Simulation summary

[r²SCAN+D3(BJ)] SbAsP6 [Pm] (remark: doubtful: it includes the strain energy of another functional's geometry): ΔH_mix relative to AsP3 (R3m) and SbP3 (R3m) = 5.020 meV/atom
[r²SCAN+D3(BJ)] SbAs3P12 [R3m] (remark: doubtful: it includes the strain energy of another functional's geometry): ΔH_mix relative to AsP3 (R3m) and SbP3 (R3m) = 3.875 meV/atom